When Na2TlNbO4 in I-42m is calculated with DFT (r2SCAN), the unit-cell parameter a is 5.883 Å and the cell parameter along the c axis is 7.600 Å.

We ran r2SCAN+D3(BJ) on a neutral bromine vacancy (5-fold site) in KSnFBr2 in P21/m (30-atom cell, from the pure elements) and found that its formation energy is 3.23 eV.

We ran SOGGA on a neutral barium vacancy in Ba2ZnGa4Ge3 in P-4m2 (30-atom cell) and found that its DOS near EF (about ±0.4 eV) is 0.338 states/eV per atom.

When a neutral sulfur vacancy (site 4 of 5) in Hf2Sn3S10 in P-3m1 (45-atom cell, from the pure elements) is calculated with rVV10, the formation energy is 1.40 eV.